DFT results

TASK run on selenium diiodide (SeI₂) (#136) finished: mean electron mass = 0.70 m_e
GLLB-SC run on Ge5Si11 (Pm), +1% biaxial strain in the (001) plane, other dimensions held finished: mean electron mass = 0.28 m_e